First-principles data

Within rev-vdW-DF2, GaAlB₄As₆ (Cm, No. 8) (remark: doubtful: it includes the strain energy of another functional's geometry) is found to have a mixing energy relative to GaAl₅As₆ and GaB₅As₆ in the Cm structure of 60.67 meV/atom.
Within rev-vdW-DF2, GaAl₄BAs₆ (Cm, No. 8) (remark: doubtful: it includes the strain energy of another functional's geometry) is found to have a mixing energy relative to GaAl₅As₆ and GaB₅As₆ in the Cm structure of 70.90 meV/atom.